DFT results

Ir₃Zn₂Ga₂ (R3̄m) by DFT-r2SCAN => EFG tensor eigenvalue Vzz for Zn -4.28 ×10²¹ V/m², asymmetry parameter of the electric field gradient at Zn 0.00, modulus of the zinc nuclear quadrupole coupling e²Qq/h 12.6 MHz, highest ν_NQR(Zn) 3.79 MHz, EFG tensor eigenvalue Vzz for Ga 7.94 ×10²¹ V/m², asymmetry parameter of the electric field gradient at Ga 0.00